HSE06 run on Hf2S (space group P-3m1) (remark: doubtful: it includes the strain energy of another functional's geometry) finished: formation energy = -1.13 eV/atom
SCAN+rVV10 run on Ti3C2Si MAX phase finished: density of states within about 0.4 eV of the Fermi level = 0.294 states/eV per atom
B3LYP run on ZnAu2GeTe2Se2 (space group P1) finished: calculated band gap = 2.19 eV
HLE16 run on GaCdAsSe (space group R3m) finished: electron effective mass = 0.06 m_e
rVV10 run on HfSeTe (space group C2/m) finished: calculated band gap = 0.00 eV
LDA run on PbAg2GeS2Se2 (space group C2) finished: calculated band gap = 0.56 eV
SevenNet-0 (machine-learned potential) run on ZnLaSn (space group I4/mmm) finished: volume = 26.7 Å³/atom
MACE-MPA-0 (machine-learned potential) run on AuNbTa3 (space group Cm) finished: bulk modulus = 182 GPa